[GGA-PBE] ordered W0.125Mo0.875N [P-6m2, no. 187], -0.8% isotropic strain within the (0001) plane: strain component in the direction normal to (0001) = 0.427 %
[GGA-PBEsol] strontium gallium nitride Sr6GaN5 [P63/mcm, no. 193], +3% isotropic strain within the (0001) plane: strain component in the direction normal to (0001) = -1.191 %
[GGA-PBEsol] lithium ruthenium nitride LiRuN [P63mc, no. 186], +2.4% isotropic strain within the (0001) plane: strain component in the direction normal to (0001) = -2.359 %
[GGA-PBE] C4Si [R3m, no. 160], -1% isotropic strain within the (0001) plane: strain component in the direction normal to (0001) = 0.192 %
[r²SCAN] ordered Pd2Ge0.5Si0.5 [P-6, no. 174], -2.25% isotropic strain within the (0001) plane: strain component in the direction normal to (0001) = 3.604 %
[PBE+D3(BJ)] hafnium vanadium sulfide HfVS4 [P-6m2, no. 187], +1.6% isotropic strain within the (0001) plane: strain component in the direction normal to (0001) = -0.810 %
[GGA-PBE] NiAs-type manganese monoselenide, -1% isotropic strain within the (0001) plane: strain component in the direction normal to (0001) = 0.702 %
[GGA-PBE] ordered Al0.5Ga1.5O3 [R3, no. 146], +2% isotropic strain within the (0001) plane: strain component in the direction normal to (0001) = -1.245 %
[PBE+D3(BJ)] tetradymite-type Sb2SeTe2, +1.5% isotropic strain within the (0001) plane: strain component in the direction normal to (0001) = -1.653 %
[PBE+D3(BJ)] niobium tungsten molybdenum selenide NbWMo2Se8 [P3m1, no. 156], -3% isotropic strain within the (0001) plane: strain component in the direction normal to (0001) = 1.303 %
[GGA-PBEsol] lanthanum cerium oxide LaCeO3 [P3m1, no. 156], +1.6% isotropic strain within the (0001) plane: strain component in the direction normal to (0001) = -2.052 %
[DFT-LDA] B2NP [R3m, no. 160], -2% isotropic strain within the (0001) plane: strain component in the direction normal to (0001) = 0.602 %
[GGA-PBEsol] Cd5SSe7Zn3 [R3m, no. 160], -1.2% isotropic strain within the (0001) plane: strain component in the direction normal to (0001) = 1.014 %
[GGA-PBEsol] ordered ZnSe0.5Te0.5 [R3m, no. 160], +2.4% isotropic strain within the (0001) plane (remark: doubtful): strain component in the direction normal to (0001) = -1.480 %
[GGA-PBEsol] hafnium zirconium chromium fluoride HfZr2CrF12 [R-3m, no. 166], +3.6% isotropic strain within the (0001) plane: strain component in the direction normal to (0001) = -6.307 %
[GGA-PBEsol] InGa2N3 [P3m1], +2% biaxial strain in the (0001) plane: strain component in the direction normal to (0001) = -1.109 %
[GGA-PBEsol] B6C6LaY [R3m, no. 160], +2% isotropic strain within the (0001) plane: strain component in the direction normal to (0001) = -2.129 %
[GGA-PBE] CCr4Mo4N7 [P3m1, no. 156], +2% isotropic strain within the (0001) plane (remark: doubtful): strain component in the direction normal to (0001) = -0.994 %
[GGA-PBE] Ni3O6S [R3, no. 146], +0.75% isotropic strain within the (0001) plane (remark: not the ground state): strain component in the direction normal to (0001) = -0.413 %
[GGA-PBEsol] ordered Sn0.25Si0.75 [R3m, no. 160], +4.5% isotropic strain within the (0001) plane: strain component in the direction normal to (0001) = -1.916 %
[PBE+D3(BJ)] MoSeTe [P-6m2], -0.75% biaxial strain in the (0001) plane: strain component in the direction normal to (0001) = 0.327 %
[GGA-PBE] ordered Mg0.5Zn0.5O [R3m, no. 160], -1.6% isotropic strain within the (0001) plane: strain component in the direction normal to (0001) = 1.103 %
[r²SCAN] Zr5C2N3 [R-3m], +1.5% biaxial strain in the (0001) plane: strain component in the direction normal to (0001) = -0.876 %
[GGA-PBE] 2H-copper(I) gallium oxide, -1.5% isotropic strain within the (0001) plane: strain component in the direction normal to (0001) = 0.617 %